Formula & Symmetry & Functional & K$_{0}$ [GPa] \\
\hline
Ba3MgZn2O6 & P3112 & DFT-r2SCAN & 91 \\
Ca$_{2}$ScRhO$_{6}$ & #14 & DFT-r2SCAN & 167 \\